First-principles data

compound; symmetry; case; functional; density of states within about 0.4 eV of the Fermi energy [states/eV per atom]
Zr4BN2; Cmcm; O substituting for N, 1 in 12; LDA; 0.445